Simulation summary

Compound	Symmetry	System	experiment	Theory	Result
rhombohedral KY₂FeO₆	R3̄	-	-	DFT (PBEsol)	density 4.449 g/cm³; mean distance to the nearest neighbour 2.004 Å; lattice constant a 5.886 Å; lattice constant c 13.76 Å; mean distance from the Y site to its 6 nearest neighbours 2.263 Å
orthorhombic VMoN₂	Amm2	-	-	DFT (r2SCAN)	density 7.807 g/cm³; mean distance to the nearest neighbour 2.094 Å; lattice constant a 2.806 Å; lattice constant b 5.461 Å; lattice constant c 9.710 Å; mean distance from the V site to its 6 nearest neighbours 2.100 Å
NaPbSb	P63mc	-	-	DFT (r2SCAN)	density 5.982 g/cm³; mean distance to the nearest neighbour 3.076 Å; lattice constant a 4.583 Å; lattice constant c 10.74 Å; mean distance from the Na site to its 7 nearest neighbours 3.337 Å
Zr3FeZn2	P4/mmm	-	-	DFT (r2SCAN)	density 7.156 g/cm³; mean distance to the nearest neighbour 2.831 Å; lattice constant a 3.290 Å; lattice constant c 9.867 Å; mean distance from the Fe site to its 8 nearest neighbours 2.786 Å
Nb4InSiC2	P-6m2	-	-	DFT (r2SCAN)	density 7.510 g/cm³; mean distance to the nearest neighbour 2.359 Å; lattice constant a 3.206 Å; lattice constant c 13.38 Å; mean distance from the Si site to its 12 nearest neighbours 2.929 Å
ZrInGa2	I-4m2	-	-	DFT (r2SCAN)	density 7.586 g/cm³; mean distance to the nearest neighbour 2.819 Å; lattice constant a 3.987 Å; lattice constant c 9.517 Å; mean distance from the Ga site to its 12 nearest neighbours 3.009 Å
MgO	P3m1	-	MgO (periclase, Fm-3m): density 3.58 g/cm³ (298 K)	DFT (r2SCAN)	density 2.824 g/cm³; mean distance to the nearest neighbour 1.973 Å; lattice constant a 3.256 Å; lattice constant c 15.48 Å; mean distance from the Mg site to its 4 nearest neighbours 1.975 Å
orthorhombic Ba₂Cu₃P	Pmm2	-	-	DFT (r2SCAN)	density 5.728 g/cm³; mean distance to the nearest neighbour 2.706 Å; lattice constant a 4.190 Å; lattice constant b 4.591 Å; lattice constant c 7.479 Å; mean distance from the Cu site to its first shell of neighbours 2.459 Å
Au3Zn	P63/mmc	-	-	DFT (r2SCAN)	density 16.39 g/cm³; mean distance to the nearest neighbour 2.822 Å; lattice constant a 5.711 Å; lattice constant c 4.708 Å; mean distance from the Zn site to its 12 nearest neighbours 2.858 Å
Ca2CdIBr5	Cm	-	-	r²SCAN+D3(BJ)	density 4.063 g/cm³; mean distance to the nearest neighbour 2.866 Å; lattice constant a 14.62 Å; lattice constant b 4.185 Å; lattice constant c 9.858 Å; β of the conventional cell 103.1 °
tetragonal BaAuNiAs₂	I4̄m2	-	-	DFT (r2SCAN)	density 8.218 g/cm³; mean distance to the nearest neighbour 2.708 Å; lattice constant a 4.301 Å; lattice constant c 11.86 Å; mean distance from the Au site to its 4 nearest neighbours 2.520 Å
cubic Li₃Ga	Fm3̄m	-3.6% (110) biaxial strain	-	DFT (r2SCAN)	density 2.509 g/cm³; mean distance to the nearest neighbour 2.644 Å; shortest distance from Ga to its first shell of neighbours 2.650 Å; longest distance from Ga to its first shell of neighbours 2.732 Å; strain normal to the (110) plane 1.269 %
orthorhombic BaMo₂O₄	Imma	-	-	DFT (r2SCAN)	density 6.473 g/cm³; mean distance to the nearest neighbour 2.185 Å; lattice constant a 7.070 Å; lattice constant b 7.070 Å; lattice constant c 8.072 Å; mean distance from the Ba site to its 4 nearest neighbours 2.481 Å
monoclinic BaSrPtBr	P2₁/m	-	-	DFT (r2SCAN)	density 6.363 g/cm³; mean distance to the nearest neighbour 3.162 Å; lattice constant a 6.356 Å; lattice constant b 4.574 Å; lattice constant c 9.099 Å; β of the conventional cell 99.46 °
Sn5CdSe6	C2/m	-	-	DFT (r2SCAN)	density 6.105 g/cm³; mean distance to the nearest neighbour 2.900 Å; lattice constant a 7.331 Å; lattice constant b 12.63 Å; lattice constant c 7.356 Å; β of the conventional cell 109.5 °
monoclinic ordered Lu₂Te₂.₅S₀.₅	Pm	-	-	hybrid DFT (HSE06)	density 6.985 g/cm³; mean distance to the nearest neighbour 2.869 Å; lattice constant a 7.337 Å; lattice constant b 4.244 Å; lattice constant c 10.85 Å; β of the conventional cell 105.5 °